{"compound": "TiCl₄ on 2×1-reconstructed Si₀.₅Ge₀.₅(100) with both atoms of each dimer capped by one H", "system": "coverage 0.82 per nm², intact", "method": "RPBE-D3//r2SCAN+rVV10", "remark": "not checked against measurements; one random arrangement of the alloy", "binding energy to the surface (negative if bound) [eV]": -0.45}
{"compound": "Al(NMe2)3 adsorbed on α-cristobalite SiO2(101) with 4.9 single silanols per nm²", "system": "coverage 0.61 per nm², intact", "method": "RPBE-D3//r2SCAN+rVV10", "remark": "the same calculation in r2SCAN+rVV10 missed its lab check; counts from the monomer, though the vapour can be largely dimers; at best metastable, as a reacted form is lower in r2SCAN+rVV10", "binding energy to the surface (negative if bound) [eV]": -1.32}
{"compound": "MoF₆/a-Si₂N₂O (surface groups per nm²: 1.7 NH₂, 3.4 OH, 3.4 NH)", "system": "coverage 0.85 per nm², intact", "method": "r2SCAN+rVV10", "remark": "not checked against measurements; one small patch, and a learned potential made the glass; the surface is metastable, as it has a lower form", "binding energy to the surface (negative if bound) [eV]": -0.70}
{"compound": "H₂ on the (111) surface of rhodium precovered with 4.0 chlorine atoms per nm²", "system": "1.01 nm² cell", "method": "RPBE//rev-vdW-DF2", "remark": "the same calculation in rev-vdW-DF2 missed its lab check on clean surfaces", "ΔE_ads (negative for stable adsorption) [eV]": -0.02}
{"compound": "SiH₂I₂ on pristine freestanding graphene", "system": "coverage 0.77 per nm², intact", "method": "RPBE-D3//r2SCAN+rVV10", "remark": "not checked against measurements", "binding energy to the surface (negative if bound) [eV]": -0.41}
{"compound": "W(CO)₆ on clean Ge(100)-p(2×2) with buckled dimers", "system": "coverage 0.78 per nm², intact", "method": "ωB97M-V//r2SCAN+rVV10", "remark": "the same calculation in r2SCAN+rVV10 missed its lab check; at best metastable, as a reacted form is lower in r2SCAN+rVV10", "binding energy to the surface (negative if bound) [eV]": -0.60}
{"compound": "Zn(C2H5)2 adsorbed on Mo(110) precovered with 14.3 Zn per nm²", "system": "1.12 nm² cell", "method": "optB88-vdW//rev-vdW-DF2", "remark": "the same calculation in rev-vdW-DF2 missed its lab check on clean surfaces", "ΔE_ads (negative for stable adsorption) [eV]": -0.73}
{"compound": "TiBr₄ adsorbate on a bare m-ZrO₂(-111) slab", "system": "coverage 0.75 per nm², intact", "method": "rev-vdW-DF2//r2SCAN+rVV10", "remark": "not checked against measurements", "binding energy to the surface (negative if bound) [eV]": -2.62}
{"compound": "Al(CH3CH(CH2)CH3)3 adsorbed on Al/Ni-terminated NiAl(110) precovered with 3.0 (Cp) per nm²", "system": "1.64 nm² cell", "method": "RPBE//rev-vdW-DF2", "remark": "the same calculation in rev-vdW-DF2 missed its lab check on clean surfaces; it may split as it lands", "ΔE_ads (negative for stable adsorption) [eV]": 0.47}
{"compound": "acetic acid adsorbed on chlorinated rutile TiO2(110), with 2.6 terminal Cl and 2.6 bridging Cl per nm²", "system": "coverage 0.87 per nm², intact", "method": "HSE06-D3//r2SCAN+rVV10", "remark": "not checked against measurements; depends on the slab's thickness", "binding energy to the surface (negative if bound) [eV]": -1.64}
{"compound": "atomic H on the β-Si₃N₄(0001) surface carrying 6.0 NH₂ and 6.0 NH per nm²", "system": "coverage 0.67 per nm²", "method": "r2SCAN+rVV10", "remark": "not checked against measurements; a self-trapped state could be lower", "binding energy to the surface (negative if bound) [eV]": -0.26, "adsorption energy referenced to half a gas-phase H₂ molecule [eV]": 2.08}
{"compound": "HCOOH adsorbed at the bare (111) facet of Cu₂O", "system": "coverage 0.81 per nm², intact", "method": "ωB97M-V//r2SCAN+rVV10", "remark": "partly dissociated, with a bond stretched by over 18%", "binding energy to the surface (negative if bound) [eV]": -1.68}
{"compound": "SiMe3(NEt2) adsorbed on bare α-MoO3(010)", "system": "coverage 0.77 per nm², intact", "method": "rev-vdW-DF2//r2SCAN+rVV10", "remark": "not checked against measurements; the gap nearly closes, so it's sensitive to the cell and method; at best metastable, as a reacted form is lower in r2SCAN+rVV10", "binding energy to the surface (negative if bound) [eV]": -0.92}
{"compound": "adsorbed ZrCl₄ on bare Ir(111)", "system": "coverage 0.98 per nm², intact", "method": "r2SCAN+rVV10", "remark": "this method missed its lab check", "binding energy to the surface (negative if bound) [eV]": -2.41}
{"compound": "adsorbed CH₃F on a fluorinated monoclinic HfO₂ (-111) surface carrying 18.3 F atoms per nm²", "system": "coverage 0.76 per nm², intact", "method": "r2SCAN+rVV10", "remark": "not checked against measurements; the surface is metastable, as it has a lower form; a bond of the surface opens", "binding energy to the surface (negative if bound) [eV]": -0.73}
{"compound": "SiCl3F adsorbed on Si-terminated NbSi2(10-12)", "method": "optB88-vdW//rev-vdW-DF2", "remark": "the same calculation in rev-vdW-DF2 missed its lab check", "ΔE_ads (negative for stable adsorption) [eV]": -0.50, "formation energy relative to HF(g), SiH₄(g), HCl(g) and H₂(g) [eV]": -4.26}
{"compound": "MeNH2 adsorbed on fluorinated α-Al2O3(0001), with 15.3 bridging F per nm²", "system": "coverage 0.73 per nm², intact", "method": "r2SCAN+rVV10", "remark": "not checked against measurements", "binding energy to the surface (negative if bound) [eV]": -0.28}
{"compound": "HNMe2 adsorbed on Si(111), with one Cl on each top Si atom", "system": "coverage 0.87 per nm², intact", "method": "rev-vdW-DF2//r2SCAN+rVV10", "remark": "not checked against measurements", "binding energy to the surface (negative if bound) [eV]": -0.24}
{"compound": "distorted cubic TaN(100), bare, with adsorbed NH₃", "system": "coverage 0.65 per nm², intact", "method": "rev-vdW-DF2", "remark": "the same calculation in r2SCAN+rVV10 missed its lab check; the thin slab distorts; the surface is metastable, as it has a lower form", "binding energy to the surface (negative if bound) [eV]": -1.33}
{"compound": "tricarbonyl(1,3-cyclohexadiene)ruthenium adsorbed on TiN(111), with a full layer of O in the places of the next N", "system": "coverage 1.08 per nm², intact", "method": "vdW-DF2", "remark": "not checked against measurements; an idealized termination", "binding energy to the surface (negative if bound) [eV]": -0.57}
{"compound": "HN(CH₃)₂(ads) on CoSi₂(111) with Si termination", "method": "rev-vdW-DF2", "remark": "this method missed its lab check", "ΔE_ads (negative for stable adsorption) [eV]": -1.24, "reaction energy to form it from the gases CH₄, NH₃ and H₂ [eV]": 0.65}
{"compound": "ring species CH₂CH₂CH₂CH₂CH₂CH₂ adsorbed on hexagonal-phase MoSi₂(10-11) with Si as the outermost layer", "method": "rev-vdW-DF2", "remark": "this method missed its lab check", "ΔE_ads (negative for stable adsorption) [eV]": -0.48, "E_f (vs. CH₄(g), H₂(g)) [eV]": 3.34}
{"compound": "N2H4 adsorbed on Pt(111)", "method": "RPBE//rev-vdW-DF2", "remark": "the same calculation in rev-vdW-DF2 missed its lab check", "ΔE_ads (negative for stable adsorption) [eV]": -0.76, "E_f (vs. NH₃(g), H₂(g)) [eV]": 1.25}
{"compound": "SiH4 adsorbed on GaAs(100)-(2×2), ending in As dimers with one H each", "system": "coverage 0.78 per nm², intact", "method": "RPBE-D3//r2SCAN+rVV10", "remark": "not checked against measurements", "binding energy to the surface (negative if bound) [eV]": -0.26}